With PBEsol, we obtain for cubic CoGeMnRh [F-43m] (uniaxial strain ∥ [111]: +2%, transverse dimensions constant) a mean density of states in a window of roughly ±0.2 eV centred on EF of 0.281 states/eV per atom, a mean Fermi speed of 5.828 10⁵ m/s, a near-EF spin polarization of 88.78 %, a largest single-site spin moment (m_max) of 3.346 μB, a MCA energy (positive for easy-axis anisotropy) of 0.013 meV atom⁻¹ and a uniaxial magnetocrystalline anisotropy constant Ku (positive for easy axis) of 0.161 MJ/m³.
With SCAN, we obtain for rhombohedral Bi2PS [R-3m] (in the Bi2AsS lattice) (remark: doubtful) a mean density of states in a window of roughly ±0.2 eV centred on EF of 0.521 states/eV per atom.
With LDA, we obtain for monoclinic Pt2TaTe6 [C2/m] a mean density of states in a window of roughly ±0.2 eV centred on EF of 0.644 states/eV per atom.
Calculations on tetragonal ordered Hf0.2Zr0.8Zn [P4/mmm] (+1.6% [100] uniaxial strain) with PBEsol yield a mean density of states in a window of roughly ±0.2 eV centred on EF of 0.281 states/eV per atom, a strain energy per atom of 1.008 meV atom⁻¹ and a uniaxial stress (tension positive) of 1.078 GPa.
Calculations on rhombohedral NbS2 [R-3m] (+2.4% biaxial strain parallel to (0001)) with HSE12s yield a mean density of states in a window of roughly ±0.2 eV centred on EF of 0.599 states/eV per atom and a mean Fermi speed of 4.800 10⁵ m/s.
With optB88-vdW, we obtain for rhombohedral Se3Ti2 [R-3m] (+2% [11-20] uniaxial strain) a mean density of states in a window of roughly ±0.2 eV centred on EF of 1.024 states/eV per atom, a strain energy per atom of 2.040 meV atom⁻¹ and a uniaxial stress (tension positive) of 1.795 GPa.
Calculations on tetragonal Ag5Ga4 [I4/mmm] with PBEsol yield a mean density of states in a window of roughly ±0.2 eV centred on EF of 0.308 states/eV per atom.
Calculations on orthorhombic Al2LaY [Amm2] with r2SCAN yield a mean density of states in a window of roughly ±0.2 eV centred on EF of 0.916 states/eV per atom and a mean Fermi speed of 3.102 10⁵ m/s.
With PBEsol, we obtain for orthorhombic P3SSc4 [Cmmm] (+0.8% biaxial strain parallel to (100)) a mean density of states in a window of roughly ±0.2 eV centred on EF of 0.216 states/eV per atom, a strain energy per atom of 1.456 meV atom⁻¹ and an avg. in-plane stress (+ = tension) of 1.695 GPa.
Calculations on tetragonal Al5Pt2Ti [I4/mmm] with r2SCAN+SOC yield a mean density of states in a window of roughly ±0.2 eV centred on EF of 0.283 states/eV per atom.
With PBEsol, we obtain for rhombohedral MgPb2S5Sn2 [R3m] (4 GPa) a mean density of states in a window of roughly ±0.2 eV centred on EF of 0.042 states/eV per atom.
Calculations on orthorhombic SSc3Se2 [Immm] with r2SCAN yield a mean density of states in a window of roughly ±0.2 eV centred on EF of 0.511 states/eV per atom.
Calculations on hexagonal SSc2 [P63mc] with MS0 yield a mean density of states in a window of roughly ±0.2 eV centred on EF of 0.921 states/eV per atom.
Calculations on Sc2VAlO6 [R3] with r2SCAN yield a mean density of states in a window of roughly ±0.2 eV centred on EF of 0.622 states/eV per atom, a near-EF spin polarization of 100 % and a largest single-site spin moment (m_max) of 1.813 μB.
Calculations on Au5In2Sn2 [P-3m1] (at 1 GPa) with LDA (remark: doubtful: it relaxed to a cell whose proportions differ from the given one's by over 8%) yield a mean density of states in a window of roughly ±0.2 eV centred on EF of 0.304 states/eV per atom.
Calculations on orthorhombic CoCuPd [Imm2] with PBEsol yield a mean density of states in a window of roughly ±0.2 eV centred on EF of 1.206 states/eV per atom, a mean Fermi speed of 2.406 10⁵ m/s, a near-EF spin polarization of -76.15 % and a largest single-site spin moment (m_max) of 1.805 μB.
With PBEsol, we obtain for monoclinic BaBi2In4 [C2/m] a mean density of states in a window of roughly ±0.2 eV centred on EF of 0.477 states/eV per atom.
With vdW-DF-C09, we obtain for tetragonal Br4Cs2I2Ta [I4/mmm] (remark: doubtful: a missing or small moment may come from starting with too little spin, or none) a mean density of states in a window of roughly ±0.2 eV centred on EF of 1.087 states/eV per atom.
With WC, we obtain for orthorhombic Na3SbTe4 [Cmmm] a mean density of states in a window of roughly ±0.2 eV centred on EF of 0.339 states/eV per atom.
With r2SCAN+rVV10, we obtain for Pt2PdNi3 [P3m1] a mean density of states in a window of roughly ±0.2 eV centred on EF of 0.829 states/eV per atom, a near-EF spin polarization of -59.51 % and a largest single-site spin moment (m_max) of 1.112 μB.
With LDA, we obtain for hexagonal Co3N (FM) a mean density of states in a window of roughly ±0.2 eV centred on EF of 1.243 states/eV per atom, a near-EF spin polarization of -49.92 % and a largest single-site spin moment (m_max) of 0.904 μB.
With OFR2, we obtain for tetragonal F5Fr2Pt [P4/mmm] a mean density of states in a window of roughly ±0.2 eV centred on EF of 0.062 states/eV per atom.
With LDA, we obtain for hexagonal PbSbTi4 [P-6m2] a mean density of states in a window of roughly ±0.2 eV centred on EF of 1.179 states/eV per atom.
Calculations on Ti2CrN3 [I4/mmm] (-1.5% biaxial strain in the (001) plane) with LAK yield a mean density of states in a window of roughly ±0.2 eV centred on EF of 0.434 states/eV per atom, a near-EF spin polarization of -0.66 %, a largest single-site spin moment (m_max) of 2.583 μB, a strain energy per atom of 8.630 meV atom⁻¹ and an avg. in-plane stress (+ = tension) of -10.14 GPa.